{"compound": "monoclinic LiUSiO5", "space_group": "No. 15", "method": "r²SCAN+U", "magnetization M [Bohr magnetons per atom]": 0.0}
{"compound": "triclinic Fe2Co5", "space_group": "No. 2", "method": "r2SCAN meta-GGA", "magnetization M [Bohr magnetons per atom]": 2.2}